Simulation summary

crystal  case  functional  remark  dissociation energy at 0 K [eV]
the gas-phase dissociation Ni(CO)2(CNMe)⁺ → Ni(CO)2⁺ + CNMe  CNMe: methyl isocyanide  ωB97M-V//ωB97X-D3(BJ)  not checked against measurements; far from the other functionals; the double hybrid and the other functionals disagree  2.13
gas-phase dissociation GaEtCl2⁺ → GaCl2 + C2H5⁺  -  ωB97M-V//ωB97X-D3(BJ)  not checked against measurements  1.33
the gas-phase dissociation GeOF⁻ → GeF⁻ + O  -  ωB97M-V//ωB97X-D3(BJ)  not checked against measurements  6.36
InI⁻ formation by gas-phase elimination of atomic I from InI<sub>2</sub>⁻  -  ωB97M-V//ωB97X-D3(BJ)  not checked against measurements  3.54
gas-phase dissociation InMe3(CO)⁺ → InMe2(CO) + CH3⁺  -  ωB97M-V//ωB97X-D3(BJ)  not checked against measurements  4.62
the gas-phase dissociation PtCl2(CO)⁺ → PtCl2⁺ + CO  -  ωB97M-V//ωB97X-D3(BJ)  not checked against measurements  2.17
ReO<sub>2</sub>F<sub>2</sub>⁻ formation by gas-phase elimination of atomic F from ReO<sub>2</sub>F<sub>3</sub>⁻  -  ωB97M-V//ωB97X-D3(BJ)  not checked against measurements  4.45
the gas-phase dissociation SeMe(vinyl)⁺ → SeMe + C2H3⁺  -  ωB97M-V//ωB97X-D3(BJ)  not checked against measurements  3.51
MoH(CO)₃⁻(g) → Mo(CO)₃⁻(g) + H(g)  -  ωB97M-V//ωB97X-D3(BJ)  not checked against measurements; unsure, as CCSD(T) disagrees  3.55
gas-phase dissociation ZnH(SMe)⁻ → ZnH + SMe⁻  -  ωB97M-V//ωB97X-D3(BJ)  not checked against measurements  1.66
As(O)H<sub>2</sub>⁻(g) → As(O)H(g) + H⁻(g)  -  ωB97M-V//ωB97X-D3(BJ)  not checked against measurements  3.09
gas-phase dissociation Ir(iPr-amd)⁺ → Ir + iPr-amd⁺ (rearranged)  iPr-amd: N,N'-diisopropylacetamidinato  ωB97M-V//ωB97X-D3(BJ)  not checked against measurements; includes a large, rough spin-orbit shift  2.77
HOCO⁻(g) → CO<sub>2</sub>(g) + H⁻(g)  parent molecule: hydroxyformyl radical  ωB97M-V//ωB97X-D3(BJ)  not checked against measurements  0.72
gas-phase dissociation SnCl3(acac)⁻ → SnCl3⁻ + acac  acac: acetylacetonato  ωB97M-V//ωB97X-D3(BJ)  not checked against measurements  1.00
gas-phase dissociation Ni(CO)(PMe3)⁺ → Ni(CO) + PMe3⁺  -  ωB97M-V//ωB97X-D3(BJ)  not checked against measurements; the double hybrid and the other functionals disagree  3.72
the gas-phase dissociation ZnH(SH)⁻ → Zn(SH)⁻ + H  -  ωB97M-V//ωB97X-D3(BJ)  not checked against measurements  1.73